DFT results

## Sc4CoRhCu2 (space group #166)
r²SCAN results
L* (CIELAB colour): 74
CIE a*: 3
color parameter b*: 7
CIELAB chroma C*: 8

## Sc3GaAl (space group #63)
r²SCAN results
nearest-neighbour bond length d(Sc–Al): 2.90 Å
nearest-neighbour bond length d(Sc–Ga): 2.90 Å

## Mg4AgAu5 (space group #123)
r²SCAN results
plasma frequency: 7.84 eV
√⟨v_F²⟩: 12.5 ×10⁵ m/s
λ × ρ_0: 10.4 ×10⁻¹⁶ Ω m²
minimum plasma energy ħω_p: 7.66 eV
largest principal value of ω_p: 7.92 eV
resistivity × MFP along the best axis: 9.88 ×10⁻¹⁶ Ω m²

## BaC6 (space group #194)
r²SCAN results
Im ε_inter at ħω = 3 eV: 2.0
Im ε_inter at ħω = 5 eV: 1.9

## RbCe(SO4)2·H2O (space group #14)
r2SCAN+U results
spacing between the uppermost valence band and the next one of like spin: 0.00 eV
depth of the opposite-spin valence-band top below the VBM: 2.25 eV

## Tl5FeBr8 (space group I-4)
r2SCAN+U+rVV10 results
magnitude of the spin contribution to the iron magnetic moment in the presence of SOC: 3.88 μB

## PbIn2PaBr8 (space group #10)
r2SCAN+rVV10 results
net magnetization: 0.026 T

## Li2GeV2SiO10 (space group Pm)
r²SCAN results
electron effective mass for density of states calculations: 7.1 mₑ
N_C (300 K): 4.8e+20 cm⁻³
energy of the next conduction band above the lowest one: 0.04 eV
effective hole mass: 2.2 mₑ
DOS effective mass m*_DOS (holes): 2.8 mₑ
valence-band effective DOS at room temperature: 1.2e+20 cm⁻³